DFT results

Task: estimate the rev-vdW-DF2 result for the band of the antisymmetric Si-O stretch of OH bonded to Si (mixed with the bend of OH bonded to Si; 2 modes per cell) at the reacting site before the step O-H* + HfCl4 → O-HfCl3* + HCl on α-quartz SiO2(0001) surface with 9.7 geminal silanols/nm² (1.4 nm² per periodic cell) (remark: such values missed their lab check in r2SCAN+rVV10).
Answer: intensity-weighted centroid of the harmonic frequencies 934 1/cm

Task: estimate the PBEsol result for the band of the antisymmetric Mo-N stretch of NH bonded to three Mo (the higher in wavenumber of 2 such; one mode per cell) at the reacting site after the step NH2* → NH* + H* (earlier: NH2 is adsorbed alone) on adsorbate-free Mo(110) (1.1 nm² per periodic cell) (remark: such values missed their lab check in r2SCAN+rVV10; the product may have lower forms).
Answer: harmonic frequency 422 1/cm

Q: What does PBEsol give for the band of the bend of OH bonded to Ga (the higher in wavenumber of 2 such; one mode per cell) at the reacting site before the step O-H* + O-AlCl2* → (O)2AlCl* + HCl (earlier: AlCl3 monomer binds at O-H and loses Cl as HCl) on amorphous InGaZnO4 with 6.9 OH per nm² (1.2 nm² cell) (remark: such values missed their lab check in r2SCAN+rVV10; one small patch, and a learned potential made the glass; other bonds also changed, which the equation doesn't show)?
A: The harmonic frequency is 860 1/cm.

Task: estimate the RPBE at r2SCAN's lattice result for B on Ga's site next to interstitial F in wurtzite GaN (P63mc) (charge -1, C3v symmetry, local vibrational mode: the 3rd highest of 7, mostly of atoms other than the defect's F and B, 2-fold degenerate).
Answer: harmonic vibrational frequency 776 1/cm